DFT results

Q: What does DFT (r2SCAN) give for rhombohedral Al2C3Nb5 [R-3m, #166]?
A: The unscreened plasma energy ħω_pl is 3.3 eV, the Fermi velocity vF (rms) is 0.45 ×10⁶ m/s, the spin-summed density of states at the Fermi energy is 0.29 per eV per atom, the λe-ph is 0.35, the λtr is 0.34 and the phonon energy ħω where cumulative λtr(ω) reaches λtr/2 is 26 meV.

Q: What does DFT (r2SCAN) give for Sr10Si10O [Immm]?
A: The unscreened plasma energy ħω_pl is 1.6 eV, the Fermi velocity vF (rms) is 0.32 ×10⁶ m/s, the spin-summed density of states at the Fermi energy is 0.28 per eV per atom, the λe-ph is 1.30, the λtr is 1.11 and the phonon energy ħω where cumulative λtr(ω) reaches λtr/2 is 7.2 meV.

Task: estimate the PBEsol with spin–orbit coupling result for ZrPtGa [P-62c].
Answer: ħω_p,a 0.93 eV and c-axis plasma frequency 2.4 eV

Q: What does DFT (r2SCAN) give for hexagonal Mg2Pd3Zr3 [P6_3/mcm, #193]?
A: The unscreened plasma energy ħω_pl is 2.9 eV, the Fermi velocity vF (rms) is 0.23 ×10⁶ m/s, the ω_log is 12 meV, the coupling-weighted RMS phonon energy is 14 meV, the EPC constant λ × second moment of the phonon energy ⟨ω²⟩ is 200 meV² and the phonon energy at which the cumulative electron-phonon coupling λ(ω) reaches half its total is 14 meV.

Q: What does PBEsol with spin–orbit coupling give for tetragonal TaW7 [P4/mmm, #123]?
A: The unscreened plasma energy ħω_pl is 6.0 eV, the Fermi velocity vF (rms) is 0.79 ×10⁶ m/s, the ω_log is 19 meV, the coupling-weighted RMS phonon energy is 20 meV, the EPC constant λ × second moment of the phonon energy ⟨ω²⟩ is 78 meV² and the phonon energy at which the cumulative electron-phonon coupling λ(ω) reaches half its total is 20 meV.

Task: estimate the DFT (r2SCAN) result for Nb2BN [Cmcm].
Answer: ħω_p,a 5.8 eV, ħω_p,b 3.1 eV and c-axis plasma frequency 5.0 eV

Task: estimate the DFT (r2SCAN) result for Ti4GaC3 [P63/mmc].
Answer: ħω_p,a 3.7 eV and c-axis plasma frequency 1.6 eV

Q: What does DFT (r2SCAN) give for La2Ni2Zn [Immm]?
A: The unscreened plasma energy ħω_pl is 3.4 eV, the Fermi velocity vF (rms) is 0.33 ×10⁶ m/s, the ω_log is 9.0 meV, the coupling-weighted RMS phonon energy is 11 meV, the EPC constant λ × second moment of the phonon energy ⟨ω²⟩ is 89 meV² and the phonon energy at which the cumulative electron-phonon coupling λ(ω) reaches half its total is 9.2 meV.

Q: What does DFT (r2SCAN) give for orthorhombic Ir2MgRh [Imm2, #44]?
A: The ħω_p,a is 7.2 eV, the ħω_p,b is 3.7 eV and the c-axis plasma frequency is 5.6 eV.

Q: What does DFT (r2SCAN) give for RuPdP [F-43m]?
A: The unscreened plasma energy ħω_pl is 6.3 eV, the Fermi velocity vF (rms) is 0.77 ×10⁶ m/s, the spin-summed density of states at the Fermi energy is 0.37 per eV per atom, the λe-ph is 0.20, the λtr is 0.20 and the phonon energy ħω where cumulative λtr(ω) reaches λtr/2 is 20 meV.

Q: What does DFT (r2SCAN) give for Pt5AgSi [P4/mmm]?
A: The unscreened plasma energy ħω_pl is 6.1 eV, the Fermi velocity vF (rms) is 0.56 ×10⁶ m/s, the spin-summed density of states at the Fermi energy is 0.70 per eV per atom, the λe-ph is 0.43, the λtr is 0.42 and the phonon energy ħω where cumulative λtr(ω) reaches λtr/2 is 11 meV.

Q: What does PBEsol with spin–orbit coupling give for hexagonal La3NiPd2Sn3 [P-62m, #189]?
A: The ħω_p,a is 1.5 eV and the c-axis plasma frequency is 2.6 eV.

Task: estimate the DFT (r2SCAN) result for orthorhombic Cu4Si4Y3 [Immm, #71].
Answer: unscreened plasma energy ħω_pl 3.1 eV, Fermi velocity vF (rms) 0.57 ×10⁶ m/s, ω_log 20 meV, coupling-weighted RMS phonon energy 25 meV, EPC constant λ × second moment of the phonon energy ⟨ω²⟩ 100 meV² and phonon energy at which the cumulative electron-phonon coupling λ(ω) reaches half its total 20 meV

Q: What does DFT (r2SCAN) give for AlCTa2 MAX phase [P6_3/mmc, #194]?
A: The ħω_p,a is 5.9 eV and the c-axis plasma frequency is 2.5 eV.

Q: What does DFT (r2SCAN) give for orthorhombic GeNSc3 [Cmcm, #63]?
A: The unscreened plasma energy ħω_pl is 3.4 eV, the Fermi velocity vF (rms) is 0.38 ×10⁶ m/s, the ω_log is 22 meV, the coupling-weighted RMS phonon energy is 28 meV, the EPC constant λ × second moment of the phonon energy ⟨ω²⟩ is 240 meV² and the phonon energy at which the cumulative electron-phonon coupling λ(ω) reaches half its total is 23 meV.

Q: What does PBEsol with spin–orbit coupling give for eta-AuSn4 [Ccce, #68]?
A: The unscreened plasma energy ħω_pl is 5.2 eV, the Fermi velocity vF (rms) is 0.76 ×10⁶ m/s, the spin-summed density of states at the Fermi energy is 0.44 per eV per atom, the λe-ph is 0.69, the λtr is 0.68 and the phonon energy ħω where cumulative λtr(ω) reaches λtr/2 is 6.8 meV.

Task: estimate the DFT (r2SCAN) result for trigonal Al2C2TaTi3 [P3m1, #156].
Answer: ħω_p,a 3.7 eV and c-axis plasma frequency 2.2 eV

Task: estimate the DFT (r2SCAN) result for orthorhombic Ga2Lu [Imma, #74].
Answer: unscreened plasma energy ħω_pl 4.7 eV, Fermi velocity vF (rms) 0.61 ×10⁶ m/s, spin-summed density of states at the Fermi energy 0.43 per eV per atom, λe-ph 0.43, λtr 0.47 and phonon energy ħω where cumulative λtr(ω) reaches λtr/2 13 meV

Task: estimate the DFT (r2SCAN) result for tetragonal Nb3Te2 [I4/mmm, #139].
Answer: unscreened plasma energy ħω_pl 4.1 eV, Fermi velocity vF (rms) 0.56 ×10⁶ m/s, spin-summed density of states at the Fermi energy 0.48 per eV per atom, λe-ph 0.51, λtr 0.54 and phonon energy ħω where cumulative λtr(ω) reaches λtr/2 17 meV

Q: What does PBEsol with spin–orbit coupling give for tetragonal Ag3SnTe4 [I-42m, #121]?
A: The unscreened plasma energy ħω_pl is 2.5 eV, the Fermi velocity vF (rms) is 0.38 ×10⁶ m/s, the ω_log is 5.7 meV, the coupling-weighted RMS phonon energy is 9.9 meV, the EPC constant λ × second moment of the phonon energy ⟨ω²⟩ is 35 meV² and the phonon energy at which the cumulative electron-phonon coupling λ(ω) reaches half its total is 4.5 meV.

Task: estimate the DFT (r2SCAN) result for Y4PtGa12 [Im-3m].
Answer: unscreened plasma energy ħω_pl 3.6 eV, Fermi velocity vF (rms) 0.64 ×10⁶ m/s, ω_log 14 meV, coupling-weighted RMS phonon energy 17 meV, EPC constant λ × second moment of the phonon energy ⟨ω²⟩ 96 meV² and phonon energy at which the cumulative electron-phonon coupling λ(ω) reaches half its total 16 meV

Task: estimate the PBEsol with spin–orbit coupling result for hexagonal Au2Nb [P6/mmm, #191].
Answer: unscreened plasma energy ħω_pl 4.7 eV, Fermi velocity vF (rms) 0.70 ×10⁶ m/s, spin-summed density of states at the Fermi energy 0.29 per eV per atom, λe-ph 0.21, λtr 0.28 and phonon energy ħω where cumulative λtr(ω) reaches λtr/2 19 meV

Q: What does DFT-PBEsol give for LaCr4Al8 [I4/mmm]?
A: The spin-resolved plasma frequency ωp (each spin) is 1.4 eV, the density of states at the Fermi level per spin is 0.25 per eV per atom, the electron–phonon coupling constant λ for each spin channel is 0.33 and the transport electron-phonon coupling constant for each spin channel is 0.33.

Q: What does DFT (r2SCAN) give for orthorhombic C2CoY [Amm2, #38]?
A: The ħω_p,a is 2.3 eV, the ħω_p,b is 1.9 eV and the c-axis plasma frequency is 2.1 eV.